Simulation summary

Calculations on NbCr2C2 [Cmcm] with r2SCAN meta-GGA yield a formation energy per atom of -0.07 eV per atom.
With r2SCAN meta-GGA, we obtain for a KSrPO4(001) slab [Pnma] a surface energy per unit area of 0.68 J m-2.
Calculations on Pt7AuSb16 [P-1] with r²SCAN+rVV10 yield a rigidity modulus of 63 GPa and a tensile modulus of 160 GPa.
With HSE06 hybrid DFT, we obtain for Mg7Al22O40 [C2] a computed electronic band gap of 6.41 eV.
Calculations on LiTl8YCu6F24 [Pm-3] with DFT (PBEsol) yield an atomic volume of 14.4 Å³/atom.
With r²SCAN+rVV10, we obtain for KSc2Ta2N5 [R-3m] a total magnetic moment per atom of 0.00 Bohr magnetons per atom.
With r2SCAN meta-GGA, we obtain for the (001) surface of BaBr2F8 [I-4] a surface energy per unit area of 0.30 J m-2.
Calculations on Pb3Ti2W2O13 [Fmm2] with r²SCAN+rVV10 yield a density of 8.69 g/cm3, a decomposition energy (negative if stable) of 89 meV/atom and an atomisation energy per atom of 5.98 eV per atom.